Ta<sub>6</sub>PtGa (Pm-3)
functional: r²SCAN
Ta 5d PDOS at E<sub>F</sub> (states/eV/Ta atom): 1.28
Pt 5d PDOS at E<sub>F</sub> (states/eV/Pt atom): 0.49
Ga 4s PDOS at E<sub>F</sub> (states/eV/Ga atom): 0.049
Ga 4p PDOS at E<sub>F</sub> (states/eV/Ga atom): 0.23

GaVF<sub>4</sub> (C2/c)
functional: r2SCAN+U
B/G ratio: 1.41
longitudinal elastic wave velocity (v<sub>l</sub>): 4.25 km/s
shear wave velocity: 2.56 km/s
average sound velocity: 2.83 km/s
θ<sub>D</sub>: 352 K
κ<sub>L</sub>,min: 0.91 W/m-K

CsNdF<sub>4</sub> (P4/mmm)
functional: r²SCAN
d<sub>NN</sub>(Nd–F): 2.40 Å
d<sub>NN</sub>(Cs–F): 2.98 Å

CsPmIn<sub>2</sub>Br<sub>6</sub> (R3)
functional: r2SCAN+rVV10
remark: 4f levels left out
calculated bandgap energy: 3.3 eV

ReCl6 (R-3)
functional: r2SCAN+rVV10
plasma frequency ω<sub>p</sub>: 1.24 eV
root mean square (RMS) electron velocity on the Fermi surface: 1.69 ×10⁵ m/s
ρ<sub>0</sub> × λ: 57.2 ×10⁻¹⁶ Ω m²
plasma frequency along the direction where it is lowest: 1.17 eV
largest principal plasma frequency: 1.35 eV
figure of merit ρλ along the optimal transport axis: 46.4 ×10⁻¹⁶ Ω m²

Li<sub>2</sub>AgScBr<sub>6</sub> (R3)
functional: r2SCAN+rVV10
heat of formation: -1.5 eV per atom

C11H19Cl2FeN2PS (P-1)
functional: r2SCAN+rVV10
mean atoms-in-molecules (AIM) basin volume for Cl: 34.5 Å³

BaCo<sub>2</sub>Si<sub>2</sub> (I4/mmm)
functional: r²SCAN
λ<sub>dip</sub> (reflectance): 520 nm
minimum reflectance of the dip: 36 %

Sr2IrInC (P4/mmm)
functional: r²SCAN
mean atoms-in-molecules (AIM) basin volume for Sr: 19.1 Å³
mean atoms-in-molecules (AIM) basin volume for Ir: 30.5 Å³
mean atoms-in-molecules (AIM) basin volume for In: 37.1 Å³
mean atoms-in-molecules (AIM) basin volume for C: 14.0 Å³

Ba<sub>2</sub>LaAu<sub>6</sub> (P6/mmm)
functional: r²SCAN
Au 5d PDOS per atom integrated over occupied states: 9.8
occupied Au 5d band centre relative to E<sub>F</sub>: -4.53 eV

CaPtAgAl5 (Imm2)
functional: r²SCAN
mean atoms-in-molecules (AIM) basin volume for Ca: 14.5 Å³
mean atoms-in-molecules (AIM) basin volume for Pt: 38.9 Å³
mean atoms-in-molecules (AIM) basin volume for Ag: 31.8 Å³
mean atoms-in-molecules (AIM) basin volume for Al: 12.7 Å³

K<sub>3</sub>Na<sub>3</sub>PbI<sub>8</sub> (R-3m)
functional: r2SCAN+rVV10
mean Bader effective charge Q<sub>B</sub> of K: 0.82 e
mean Bader effective charge Q<sub>B</sub> of Na: 0.87 e
mean Bader effective charge Q<sub>B</sub> of Pb: 1.00 e
mean Bader effective charge Q<sub>B</sub> of I: -0.76 e